Computed values

| Formula | Space group | Functional | Computed bandgap [eV] |
|---|---|---|---|
| potassium metaniobate (KNbO$_3$) | R-3 | DFT (r2SCAN) | 4.42 |